Simulation summary

Within r2SCAN+rVV10, one H2O molecule in amorphous SiC:H dielectric whose H atomic fraction is 42% (represented by Si40C44H60) (TS at the bottleneck of a single cell, center 1.56 Å from the nearest atom of the guest-free glass, closest contact d(H···H) = 1.37 Å) (remark: the glass is a bond-switching model) is found to have a guest harm. vib. freq. (7th highest, glass fixed) of 330 cm-1 and a guest harm. vib. freq. (8th highest, glass fixed) of 240 cm-1.
Within B3LYP-D4/C-PCM, H3PO4 attack on a GeF3-OGe(OH)3 cluster representing GeO2 with Ge–O bond rupture in aqueous medium (extra explicit waters: 3, etchant: 1 M, mechanism: associative) (remark: this method missed its lab check) is found to have a G(top) − G(bottom) at 25 °C for the two points that set the ωB97M-V barrier of 48.8 kJ mol⁻¹.
gaseous GeMe3(vinyl) (name: trimethyl(vinyl)germane) was studied in binary-encounter-Bethe (BEB) theory on Hartree-Fock orbitals with an ωB97M-V threshold (remark: not checked against measurements), where its electron-impact total ionization cross section (TICS) at 70 eV equals 17.0 Å², its electron-impact total ionization cross section (TICS) at 100 eV equals 16.3 Å², its electron-impact total ionization cross section (TICS) at 200 eV equals 12.7 Å², its electron-impact total ionization cross section (TICS) at 500 eV equals 7.31 Å² and its electron-impact total ionization cross section (TICS) at 1000 eV equals 4.40 Å².
Within HSE06 ΔSCF on r2SCAN geometries, an Au interstitial defect (Au(i)) in beta-silicon nitride in P63/m (charge +1, atom: Si with 4 N at 1.71 to 1.78 Å, 2.7 Å from the defect) (remark: such values missed their lab check; the frozen core may make Si's shifts 10 to 20% too large) is found to have a change in silicon 2p binding energy from its perfect-crystal value of 0.70 eV.
Within r2SCAN+rVV10//rev-vdW-DF2, atomic F adsorbed on W(110) (remark: the same calculation in rev-vdW-DF2 missed its lab check on binding energies) is found to have a harmonic ΔG_ads at 200 °C, 10 Pa of -4.00 eV, a harmonic ΔG_ads at 300 °C, 10 Pa of -3.79 eV and a harmonic ΔG_ads at 400 °C, 10 Pa of -3.59 eV.
the gas-phase ion-pair formation e⁻ + TeH(NMe2) → TeH⁻ + NMe2⁺ + e⁻ was studied in r2SCAN-D4//ωB97X-D3(BJ) (remark: not checked against measurements; a ground state's spin is unsure; the ion is taken intact, though it has a lower isomer), where its thermochemical threshold at 0 K equals 8.06 eV.
A surface O atom (bonded to H and 2 Zn, and to Mg of the adsorbate; 0.3 Å below the adsorbate-free surface's top heavy atom; one of 2 alike) beside intact adsorbed MgCp2 on amorphous InGaZnO4 with a surface OH density of 6.9 nm⁻² (adsorption density 0.86 nm⁻²) was studied in r2SCAN+rVV10 (remark: one small patch, and a learned potential made the glass; the surface is metastable, as it has a lower form; partly dissociated, with a bond stretched by over 18%; a bond of the surface opens), where its bonded O–H distance equals 0.96 Å, its shortest O-Zn bond distance equals 1.99 Å, its largest bond length d(O–Zn) equals 2.24 Å and its distance from surface O to the bonded Mg atom of the adsorbate equals 2.00 Å.
Within rev-vdW-DF2, AlCl3 on clean Ru(0001) (coverage 0.99 per nm², reacted: split into AlCl2 (on Ru) and Cl (on Ru), 1 Al-Cl bond opened) (remark: the same calculation in r2SCAN+rVV10 missed its lab check; counts from the monomer, though the vapour can be largely dimers; other products may be lower) is found to have an E_ads for reactive adsorption from the gas phase (negative if exothermic) of -2.69 eV.
Within HSE06-D3//r2SCAN+rVV10, MoO2Cl2 over fluorinated m-HfO2(001) (7.6 F_br per nm²) (molecular adsorption, coverage 0.95 nm⁻²) (remark: not checked against measurements; partly dissociated, with a bond stretched by over 18%; one of several forms of this termination; the surface is metastable, as it has a lower form) is found to have an E_ads (negative for stable adsorption) of -2.28 eV.
Within r2SCAN-D4/SMD//B3LYP-D4, H3PO4-assisted hydrolysis of the Si–O bond in Si(OH)3-OSn(OH)3 (tin silicate cluster model) in aqueous solution (3 additional explicit water molecules, 1 M etchant, associative pathway, not the lowest path found) (remark: this method missed its lab check; the metal has fewer neighbors than in many solids, so may react far more easily than its film; the metal may hold too few waters; forms with a further bridge, which can be much lower, were left out) is found to have an effective activation Gibbs energy at 25 °C (maximum rise above the lowest preceding minimum, reactants included) of 52.4 kJ mol⁻¹.
Within r2SCAN+rVV10, the reaction AlEt3 → AlEt2* + Et* (AlEt3 = triethylaluminium) at a full inhibitor layer of aniline (bound by aniline → C6H6N* + ½ H2; 2.6 per nm²), less one molecule per cell, on bare Mo(110) (1.54 nm² cell) (remark: not checked against measurements; an unconfirmed saddle) is found to have an ETS relative to the separated reactants of -1.78 eV, a barrier height measured from the adsorbed state of 0.45 eV and a ΔE‡ shift of the TS level by the inhibitor (inhibited − uninhibited, best site on each) of 0.72 eV.
the reaction Ti(Cp)* + H* → Ti* + CpH* on Si-terminated C49-TiSi2(021) (axes a < c < b) was studied in optB88-vdW//rev-vdW-DF2 (remark: the same calculation in rev-vdW-DF2 missed its lab check; only an estimate, as no saddle converged), where its ΔE‡ from the separately adsorbed reactants equals 2.65 eV.
the reaction (CH3)2NNH2* → N(CH3)2* + NH2* on Rh(111) was studied in optB88-vdW//rev-vdW-DF2 (remark: not checked against measurements), where its energy change of the surface reaction, each species adsorbed on its own equals -1.04 eV.
a single ruthenium adatom on the (100) surface of copper with quarter-monolayer nitrogen coverage was studied in RPBE (remark: the same calculation in r2SCAN+rVV10 missed its lab check on metal adatoms; the added element's arrangement is assumed), where its atomic adsorption energy with respect to the isolated atom (negative means binding) equals -4.396 eV.
An O-on-N antisite defect (O(N)) in disilicon dinitride oxide (Si2N2O) in Cmc21 (charge +1, atom: O with 3 Si at 1.77 to 1.80 Å, part of the defect) was studied in PBEsol ΔSCF on r2SCAN geometries (remark: such values missed their lab check), where its change in oxygen 1s binding energy from its perfect-crystal value equals 2.90 eV.
Within r²SCAN, an O atom (bonded to 3 In; 3.65 Å from the defect) at an O vacancy (charge +2; the missing O was bonded to 4 In; nearest metals In at 2.1 Å, In at 2.3 Å, In at 2.6 Å, In at 2.7 Å and Zn at 3.0 Å) in amorphous InZnO_x (In/Zn = 1/1) (remark: such values missed their lab check; a learned potential made the glass; includes a lasting rearrangement of the glass) is found to have a ¹⁷O C_Q of 5.87 MHz and a quadrupolar asymmetry of 0.28.
the gas-phase reaction Al(CH3CH(CH2)CH3)2Cp → Al(CH3CH(CH2)CH3)(CH3)Cp + CH3CHCH2 was studied in rev-vdW-DF2//PBE0-D3(BJ) (remark: not checked against measurements), where its enthalpy of reaction at 298 K equals 76.1 kJ mol⁻¹.
A Zn atom (bonded to 4 O; 3.60 Å from the defect) at an O vacancy (charge 0; the missing O was bonded to 1 In, 1 Ga and 2 Zn; nearest metals Ga at 1.7 Å, Zn at 1.8 Å, Zn at 1.9 Å, In at 2.6 Å and Ga at 3.3 Å) in amorphous In-Ga-Zn oxide (In:Ga:Zn = 3:1:2) was studied in HSE06 on r2SCAN geometries (remark: such values missed their lab check; a learned potential made the glass), where its C_Q (e²qQ/h) of ⁶⁷Zn equals -19.4 MHz.
gaseous GeH2I2 (name: diiodogermane) was studied in ωB97M-V//ωB97X-D3(BJ), where its cation relaxation energy (E_rearranged − E_neutral geometry) equals -0.51 eV and its energy of the relaxed anion relative to the anion at the neutral geometry equals -1.21 eV.
the gas-phase reaction Zn(OEt)2 + H2O → Zn(OH)(OEt) + EtOH was studied in CCSD(T)//PBE0-D3(BJ) (remark: not checked against measurements), where its enthalpy of reaction at 298 K equals 2.6 kJ mol⁻¹.
One Ar atom in Al2SiO5 (amorphous) (saddle point at the diffusion bottleneck in one simulation cell, ring of 4 Al + 2 Si + 6 O, center 1.96 Å from the nearest unperturbed host atom, closest contact d(Ar–O) = 2.55 Å) was studied in r2SCAN+rVV10 (remark: a learned potential made the glass; bonds of the glass change), where its net Bader charge of the argon atom equals -0.03 e, its Δr_max of the host atoms equals 1.35 Å and its glass strain energy equals 1.56 eV.
the gas-phase reaction Si(NMe2)3(NEt2) → SiH(NMe2)3 + EtN=CHMe was studied in r2SCAN-D4//PBE0-D3(BJ) (remark: not checked against measurements), where its ΔH‡_298K for a single step equals 286.5 kJ mol⁻¹.
Within transition-state theory with Eckart tunneling on r2SCAN-D4//ωB97X-D3(BJ), the gas-phase oxidative addition Rh(acac) + N2H4 → Rh(acac)(NH2)2 (acac: acetylacetonate) (remark: the same calculation in ωB97M-V missed its lab check on rates; a ground state's spin is unsure; may be far slower at low pressure) is found to have a log10 of the high-pressure-limit rate constant (cm³ molecule⁻¹ s⁻¹) at 100 °C of -9.4, a log10 of the high-pressure-limit rate constant (cm³ molecule⁻¹ s⁻¹) at 200 °C of -9.7, a log10 of the high-pressure-limit rate constant (cm³ molecule⁻¹ s⁻¹) at 300 °C of -10.3 and a log10 of the high-pressure-limit rate constant (cm³ molecule⁻¹ s⁻¹) at 400 °C of -10.8.
the gas-phase dissociative electron attachment e⁻ + Ta(OEt)5 → Ta(OEt)4 + OEt⁻ was studied in ωB97M-V//ωB97X-D3(BJ) (remark: not checked against measurements), where its thermochemical threshold at 0 K equals 2.89 eV.